Simulation summary

compound & system & theory & bond length from Mn to the ligand's O on N [Å] & Mn–N_amine bond distance [Å] & min. Mn–water bond length [Å] & length of the longest manganese–water bond [Å] \\
\hline
aqueous species Mn(NH2OH)2(H2O)4²⁺ & octahedral, sextet, ligand bound by 1 O on N and 1 amine N, protonated at O on N and amine N; ligand, in any protonation state: hydroxylamine & B3LYP-D4/C-PCM with no outer waters & 2.155 & 2.281 & 2.216 & 2.266 \\